Q: What does r2SCAN+rVV10 give for the etch step CF3I(g) → CF2 (on 1 Al) + F (on 1 Al) + I (on 1 Al), where the CF2 is held only through its F, with no bond from its C to the surface (CF3I breaking its C-I bond) on unpassivated AlN(10-10) surface (in-plane cell area of 0.93 nm²)?
A: The highest occupied level of the slab relative to the vacuum level before reaction is -5.84 eV, the lowest unoccupied level of the slab relative to the vacuum level before reaction is -2.73 eV and the dipole change Δμ per cell along the outward surface normal (TS minus starting surface) is 0.12 e Å.

Task: estimate the rev-vdW-DF2 result for N in a subsurface interstitial site of stepped Ir(211) (adsorbate density 5.5 N nm⁻² (4/cell), lowest-energy position of the weakest-bound atom for depths from 2.15 to 4.3 Å, remaining adsorbates on the surface).
Answer: smallest of the three nitrogen vibration frequencies in the rigid-lattice approximation 677 cm-1, middle of the three vibrational frequencies of N (host atoms fixed) 714 cm-1 and highest of the three N normal-mode frequencies in a rigid host 731 cm-1

Task: estimate the r2SCAN+rVV10 result for an I atom (bonded to Ti, and to Al of the surface; I-Ti 3.14 Å, I-surface Al 2.61 Å; one of 2 alike) of intact adsorbed TiI4 on bare α-Al2O3(0001) (coverage 0.73 per nm²) (remark: partly dissociated, with a bond stretched by over 18%; at best metastable, as a reacted form is lower).
Answer: z − z(top heavy atom of the adsorbate-free surface) 2.8 Å

Q: What does r2SCAN+rVV10 give for a C atom (bonded to 3 H and N; one of 8 alike) of intact adsorbed Hf(NMe2)4 on amorphous HfO2 with 6.7 F per nm² (coverage 0.84 per nm²) (remark: one small patch, and a learned potential made the glass; the surface is metastable, as it has a lower form)?
A: The smallest bonded C–H distance is 1.09 Å, the longest C–H bond length is 1.10 Å, the interatomic distance between bonded C and N atoms is 1.45 Å and the z − z(top heavy atom of the adsorbate-free surface) is 2.1 Å.

Task: estimate the HSE result for C_Si near the 4H-SiC(11-20)/SiO2 interface (4H-SiC side, 2.3 Å from interface no. 1) (remark: one site in one model; shallow levels aren't counted).
Answer: q (stable for all E_F in the 4H-SiC gap) 0.00 e

Q: What does HSE give for interstitial H near the HfO2/Ga-terminated GaAs(001) interface (2.5 Å into the GaAs from interface 2, the lower cation-terminated (001) face of GaAs against HfO2, bonded to 1 As at charge +1, bonded to 1 Ga at charge -1, Fermi level at the VBM of GaAs, against H2 molecules) (remark: one site in one model; not checked against measurements)?
A: The formation energy of the defect with charge q = +1 is 0.42 eV and the formation energy of the defect with charge q = 0 is 1.63 eV.

Task: estimate the rev-vdW-DF2 result for Si3H8 adsorbed on Ru/Si-terminated CsCl-type RuSi(110) precovered with 2.1 tmm per nm² (0.97 nm² cell, tmm: trimethylenemethane) (remark: an adsorbate has partly split; it may split as it lands).
Answer: total net Bader charge summed over the adsorbate atoms 0.47 e, change in surface work function after adsorption 0.11 eV and highest harmonic wavenumber of the adsorbate 2102 cm-1

Q: What does ωB97X-D3(BJ) give for gaseous W(CO)4(NMe3)⁻ (doublet, anion of: tetracarbonyl(trimethylamine)tungsten)?
A: The largest C–W–N bond angle is 177 deg.

Task: estimate the binary-encounter-Bethe (BEB) theory on G0W0 levels//ωB97X-D3(BJ) result for gaseous LuF (name: lutetium monofluoride) (remark: not checked against measurements).
Answer: total electron-impact ionization cross section at 50 eV 6.09 Å², total electron-impact ionization cross section at 70 eV 6.34 Å², total electron-impact ionization cross section at 100 eV 6.26 Å², total electron-impact ionization cross section at 200 eV 5.41 Å², total electron-impact ionization cross section at 500 eV 3.74 Å² and total electron-impact ionization cross section at 1000 eV 2.57 Å²

Task: estimate the DD-PBE0 on HSE06 geometries result for a pair made of Si at the Hf position and W at the Hf position (Si_Hf–W_Hf) in ordered Hf0.5Zr0.5O2 in Pc (polar orthorhombic phase, Hf and Zr in alternate (001) planes, charge -1, spin 3/2, about C1 symmetry, nucleus: W with 6 O at 2.06 to 2.18 Å, part of the defect and with the most spin) (remark: transition-metal guests' couplings missed their lab check; the orbital term is left out, and may be large; the isotropic part lacks core polarization).
Answer: anisotropic ¹⁸³W hyperfine coupling constant b (A∥ = a + 2b) 2.58 MHz

Q: What does RPBE give for diffusion of the interstitial N along the (211) twin boundary in C11b WSi2 (remark: not checked against measurements)?
A: The segregation energy of the defect from the WSi2 lattice interior (negative = trapped at the boundary) is -1.82 eV.

Q: What does rev-vdW-DF2 give for atomic B on the Al/Ru-terminated RuAl(110) surface (1.3 B atoms/nm², most stable site) (remark: this method missed its lab check on pure metals)?
A: The B adsorbate formation energy relative to BH3(g) less 3/2 H2(g) (negative means exothermic) is -1.32 eV.

Q: What does r2SCAN+rVV10 give for Pca2₁ ZrO2 with an uncompensated oxygen-vacancy concentration of 1.56% of the O sublattice ((001) film at 0% biaxial strain, Zr32O63 cell, lowest unconstrained path found for polarization reversal in 32 formula units) (remark: not checked against measurements; a path that begins at a vacancy wasn't tried)?
A: The ferroelectric switching energy barrier is 33.8 meV per formula unit.

Q: What does RPBE//r2SCAN+rVV10 give for the etch step (*O)2SiF2 + Cl(g) → (*O)SiClF2 + *O• (Cl• breaking the Si-O back bond, from the Si side) on amorphous SiO2 with 4.1 F per nm² (at a site where one Si atom starts bonded to F at 1.56, F at 1.58, O at 1.60, O at 1.61 Å, 1.45 nm² cell) (remark: r2SCAN+rVV10 missed its lab check on barriers; a lower path may exist; one patch of a glass that a learned potential made; one site of one small amorphous model; semilocal DFT tends to lower or remove radicals' barriers; the surface is metastable, as it has a lower form)?
A: The intrinsic barrier from the adsorbed state is 1.41 eV, the reverse reaction barrier is 0.43 eV and the max_(i<j) (E_j − E_i) along the reaction path is 1.50 eV.

Q: What does HSE06 on r2SCAN geometries give for an O atom (bonded to 2 In and 2 Zn at 1.90 to 2.27 Å) in a-In-Zn-O (cation ratio In:Zn = 1:2) (defect-free quenched configuration #7) (remark: such values missed their lab check; a learned potential made the glass)?
A: The ¹⁷O quadrupole coupling constant (C_Q) is 1.54 MHz.

Task: estimate the rev-vdW-DF2 result for SiBrCH3 on Si-terminated Mo5Si3(110) (remark: this method missed its lab check).
Answer: formation energy referenced to gas-phase CH4, SiH4, HBr and H2 -1.74 eV

Q: What does RPBE//rev-vdW-DF2 give for the reaction Ni(acac)2* → Ni(CH3C(O)CHC(CH2)O)(acac)* + H* on Ni/Si-terminated NiSi(111) precovered with 2.6 N(CH3)2 per nm² (1.54 nm² cell, acac: acetylacetonate) (remark: a lower path, on which other bonds change too, may exist; only an estimate, as no saddle converged)?
A: The energy of the activated complex relative to the reactant in the gas phase is 3.99 eV.

Q: What does LAK on r2SCAN geometries give for rutile GeO2 (P42/mnm) with Si on 6.25% of the Ge sites (2.2×10²¹ cm⁻³) (periodic array of neutral dopants, at the undoped r2SCAN lattice, no spin-orbit coupling) (remark: not checked against measurements)?
A: The conduction-band velocity normalised to the undoped value, after correction for supercell folding, at the energy to which one electron per dopant would fill the band is 0.99, the spectral weight of the unfolded conduction band at the level corresponding to one electron per dopant is 98 %, the relative Si weight in conduction-band states at the one-electron-per-dopant filling level is 1.0 % and the host CB weight on the substitution site before doping (at E_F for one electron per dopant) is 3.4 %.

Task: estimate the PBEsol on r2SCAN geometries result for Rh diffusing by the vacancy mechanism in Ta2AlC in P6_3/mmc (substitutional on the Al site, paired with V_Al) (remark: the same calculation in r2SCAN missed its lab check; diffusion in real samples may be far faster).
Answer: diffusion activation energy at the equilibrium vacancy concentration, bulk Al reference 3.88 eV

Task: estimate the harmonic transition-state theory on r2SCAN+rVV10//rev-vdW-DF2 result for the elementary step CH3C(O)CHCHCHCH* + O* → CH2C(O)CHCHCHCH* + OH* on Pt(111) (remark: the same calculation in rev-vdW-DF2 missed its lab check on barriers; the barrier may be too low, as DFT didn't follow the whole path).
Answer: 200 °C forward rate constant per site at unit coverages, log10(k/s⁻¹) 1.2, 300 °C forward rate constant per site at unit coverages, log10(k/s⁻¹) 3.0, 400 °C forward rate constant per site at unit coverages, log10(k/s⁻¹) 4.2 and log10 of the site-normalized backward rate constant in s⁻¹ at unit coverages, 300 °C 3.2

Task: estimate the r2SCAN + Landauer transport result for S at the Σ5 symmetric tilt GB in bcc W with boundary plane (310) and tilt axis [001] (interstitial occupancy, solute areal density of 1.26×10¹⁴ cm⁻²) (remark: this method missed its lab check on pure metals' clean boundaries; may not be converged).
Answer: solute-induced increase in specific grain boundary resistance 0.090 fΩ m², resistance–area product (RA) 1.22 fΩ m², mean electron reflection probability 51.5 % and conductance per area from the Landauer formula 0.4222 ×10¹⁵ S/m²

Task: estimate the r2SCAN+rVV10 result for a B atom (bonded to 3 H, and to Si and 2 Ti of the surface) of intact adsorbed BH3 on pristine (001) facet of C54-type TiSi2 (adsorbed at a surface density of 0.64 × 10¹⁴ per cm²) (remark: the thin slab distorts; the surface is metastable, as it has a lower form; a bond of the surface opens).
Answer: smallest bonded B–H distance 1.21 Å, longest B–H bond length 1.26 Å, B–Si bond length to the surface 2.01 Å, shortest B–Ti bond length to the surface 2.75 Å, length of the longest bond from boron to surface titanium 2.80 Å and z − z(top heavy atom of the adsorbate-free surface) 1.5 Å

Task: estimate the transition-state theory on PBEsol with r2SCAN+rVV10's prefactor result for Pt_1 on Au(111) (remark: the same calculation in r2SCAN+rVV10 missed its lab check on barriers).
Answer: per-path rate constant for hopping in the lowest-barrier direction at 25 °C 2.7e+09 s⁻¹, per-path rate constant for hopping in the lowest-barrier direction at 100 °C 1e+10 s⁻¹ and per-path rate constant for hopping in the lowest-barrier direction at 250 °C 4.9e+10 s⁻¹

Q: What does optB86b-vdW on r2SCAN geometries give for Be impurity in ScAl in Pm-3m (rich limits from the elemental reference phases or the onset of spontaneous vacancy formation, neglecting secondary compound phases) (remark: the same calculation in r2SCAN missed its lab check; this route is in doubt)?
A: The equilibrium activation energy for diffusion by the Al vacancy mechanism, relative to its most stable site (Sc-rich limit) is 3.03 eV and the activation energy for Al-vacancy-mediated diffusion at equilibrium under Al-rich conditions, referenced to the most stable site is 4.05 eV.

Task: estimate the ωB97X-D3(BJ) result for the gas-phase complex formed between Al(CH3)2Cl and CH3C(O)OH before protolysis releases CH4 and leaves Al(CH3C(O)O)(CH3)Cl (S = 0).
Answer: length of the Al–C bond that is cleaved in the reaction 1.95 Å, Al–C Mayer BO (bond cleaved in the reaction) 1.08, length of the H–O bond that is cleaved in the reaction 1.01 Å, H–O Mayer BO (bond cleaved in the reaction) 0.84, Al-O internuclear distance for the bond formed in going from reactants to products 1.92 Å and Al-O Mayer bond order (bond formed by the reaction) 0.53

Q: What does r2SCAN on r2SCAN+rVV10 geometries give for the reaction Si-Si + HCl → Si-Cl + H-Si of one molecule with one Si-Si bond in a-SiO_x with x = 1.75 (simulation cell: Si40O70) (cleaving one typical 2.29 Å bond, attacked Si center with 3 O and 1 Si ligands, leaving Si with 3 O and 1 Si, angles to the bond at the leaving atom 108°, 109° and 111°) (remark: barely checked against measurements; the glass is a bond-switching model; other bonds change too; probably about 0.2 eV too low, to judge by coupled cluster on molecules)?
A: The transition-state energy relative to the gas-phase molecule and pristine glass is 1.91 eV and the reaction barrier measured from the molecule's most stable state beside the bond is 2.09 eV.

Task: estimate the GGA-PBEsol result for a (110)-stacked superlattice of perovskite-structured SrTiO3 and SrZrO3 (m = 3, n = 1 alternating cation planes, zero-stress cell, space group P21, pseudocubic axes with a ≤ b, one domain, 0 K, fixed strain) (remark: the same calculation in r2SCAN+rVV10 missed its lab check; the cell is polar, so this may be a frozen ferroelectric's response; omits the quantum motion that keeps real SrTiO3 non-polar).
Answer: ⟨ε_s⟩ 97.0, total (electronic + ionic) out-of-plane dielectric constant 98.0, static dielectric constant ε_0 in the a direction 141, total (electronic + ionic) dielectric constant along b 111 and static permittivity ε_c 39.1

Q: What does r2SCAN ΔSCF give for an O atom (of a hydroxyl; neighbours Ga at 1.88 Å (which has 4 O), Ga at 1.89 Å (5 O); H at 1.043 Å; 1.04 Å from the defect) at interstitial H (charge +1; as a hydroxyl; nearest metals Ga at 2.3 Å, Ga at 2.6 Å, Ga at 2.8 Å, Ga at 2.8 Å and Ga at 2.8 Å) in a-In-Ga-O (cation ratio In:Ga = 1:5) (remark: a learned potential made the glass; without the cell's charged background, about 0.2 eV higher per unit of positive charge)?
A: The XPS chemical shift ΔE_b of the O 1s level relative to its mean in the defect-free film is 1.45 eV.

Task: estimate the ωB97M-V/SMD//B3LYP-D4 result for the aqueous cleavage of the Si-O bond of SiF3-OSiH3 (a cluster model of SiO2) by water (6 further explicit waters, in pure water, associative path) (remark: this method missed its lab check; the change with temperature is unreliable; rough, as its top isn't a saddle).
Answer: free energy of activation ΔG_act (80 °C, max. rise from reactants or any prior minimum, even off-path) 35.8 kJ mol⁻¹, log10 of the Eyring rate constant per bond (s⁻¹) in pure water at 80 °C 7.6, free energy of activation ΔG_act (160 °C, max. rise from reactants or any prior minimum, even off-path) 49.8 kJ mol⁻¹ and log10 of the Eyring rate constant per bond (s⁻¹) in pure water at 160 °C 7.0

Task: estimate the PBE0-D3(BJ)/SMD//B3LYP-D4 with no outer waters result for the aqueous conversion of [Ca(C6H6O7)(H2O)5] (dodecahedral, singlet, ligand bound by 1 alcohol OH and 2 carboxyl O, protonated at carboxyl O and coordinated alcohol O) to [Ca(C6H6O7)(H2O)6] (capped trigonal prismatic, singlet, ligand bound by 1 carboxyl O, protonated at alcohol O and carboxyl O) (balanced by liquid water; ligand, in any protonation state: citrate) (remark: not checked against measurements).
Answer: standard Gibbs energy change (ΔG°, 25 °C) 9.3 kJ mol⁻¹

Q: What does r2SCAN-D4/SMD//B3LYP-D4 give for aq. Br2 oxidation of In(OH)2(H2O)-SbH2 (In-Sb bond, InSb cluster model) (extra explicit H2O: 3, etchant: 1 mol/L, reaction type: multistep oxidation) (remark: this method missed its lab check; no saddle was found, so a constrained structure stands in for it; includes the metal's uptake of water; the metal may hold too few waters)?
A: The first transition-state Gibbs energy relative to separated reactants for Sb–Br formation and Br–Br dissociation at 25 °C is 13.8 kJ mol⁻¹.

Task: estimate the r2SCAN on r2SCAN+rVV10 geometries result for a C atom (bonded to 2 H, N and C) of intact adsorbed HNEtMe on clean (111) surface of copper (adsorbed at a surface density of 1.14 × 10¹⁴ per cm²).
Answer: ground-state partial charge on C from Bader analysis 0.33 e